Simulation summary

When Rb2LaOsO6 (space group Fm-3m, no. 225) is calculated with PBEsol, the density of states within about 0.2 eV of the Fermi level is 0.421 states/eV per atom, the shear modulus (Hill average) is 54.42 GPa, the Young's modulus (Hill average) is 141.4 GPa, the elastic constant C11 is 235.5 GPa, the elastic constant C12 is 58.48 GPa and the elastic constant C44 is 38.87 GPa.
We ran HISS+SOC on SrRuNiSi2 (space group I-4m2, no. 119) and found that its density of states within about 0.2 eV of the Fermi level is 0.214 states/eV per atom.
When the CoAu2CuSn4 (11-20) surface (space group P3m1, no. 156) (film thickness 10.3 Å) is calculated with r2SCAN+rVV10, the density of states within about 0.2 eV of the Fermi level is 0.594 states/eV per atom.
We ran r2SCAN+rVV10 on the Fe2PtPdNi2 (110) surface (space group P4/mmm, no. 123) (film thickness 3.7 Å) and found that its density of states within about 0.2 eV of the Fermi level is 0.917 states/eV per atom and its largest spin moment on one atom is 3.319 μB.
When the Ta3Pt4 (110) surface (space group I4/mmm, no. 139) (film thickness 7.1 Å) is calculated with r2SCAN, the density of states within about 0.2 eV of the Fermi level is 0.574 states/eV per atom.
We ran r2SCAN on the Ca2MgPd2 (100) surface (space group Immm, no. 71) (film thickness 4.3 Å) and found that its density of states within about 0.2 eV of the Fermi level is 0.422 states/eV per atom.
We ran r2SCAN on the Ba3Al2Ge2 (100) surface (space group Immm, no. 71) (film thickness 8.6 Å) and found that its density of states within about 0.2 eV of the Fermi level is 0.878 states/eV per atom.
When the Ti2Cr2C3 (001) surface (space group C2/m, no. 12) (film thickness 14.4 Å) is calculated with PBEsol, the density of states within about 0.2 eV of the Fermi level is 0.598 states/eV per atom, the spin polarisation near the Fermi level is -0.55 % and the largest spin moment on one atom is 1.089 μB.
When MgV4GaC2 (space group P-6m2) is calculated with HSE06, the density of states within about 0.2 eV of the Fermi level is 0.385 states/eV per atom.
When the Nb8Ir (010) surface (space group Fmmm, no. 69) (film thickness 9.7 Å) is calculated with HSE06, the density of states within about 0.2 eV of the Fermi level is 0.708 states/eV per atom.
We ran r2SCAN on the RuPt5Pd4 (101) surface (space group P4/mmm, no. 123) (film thickness 10.8 Å) (remark: doubtful) and found that its density of states within about 0.2 eV of the Fermi level is 1.642 states/eV per atom.
We ran r2SCAN on the Y5AuSe4 (100) surface (space group I4/m, no. 87) (film thickness 18.1 Å) and found that its density of states within about 0.2 eV of the Fermi level is 0.435 states/eV per atom.